Simulation summary

## cubic boron arsenide (F-43m), brittle cleavage parallel to the (111) crystallographic plane, cut between atomic planes 2.07 Å apart, with B outermost on one side and As on the other
r²SCAN results
remark: not checked against measurements
σ_max of the rigid traction–separation curve: 31.8 GPa
opening δ at σ_max: 0.54 Å

## SiO2 (P3121), cleavage on the (01-12) plane, α-quartz structure, cut between atomic planes 0.23 Å apart, with O outermost on one side and Si on the other
r2SCAN+rVV10 on r2SCAN geometries results
remark: not checked against measurements; the indices depend on the axes' setting, which may be turned 180° about c from the usual one
rigid-block cohesive strength estimated at the separation of maximum traction in r2SCAN: 54.1 GPa